Simulation summary

Task: estimate the PBEsol result for Li4TeO5 (space group P-1, No. 2) (-4.5% biaxial strain in the (010) plane).
Answer: CBM effective mass 0.69 m_0